| Compound | Space group | Functional | Remark | Largest atomic moment [μB] | Magnetisation [T] | Size of the spin polarisation at Fermi level [%] | Lead of parallel spins over the best other order [meV per magnetic atom] |
|---|---|---|---|---|---|---|---|
| LiMoN2 | No. 160 | r²SCAN+rVV10 | the magnetic order is undecided | 0.11 | 0.09 | 30 | 1 |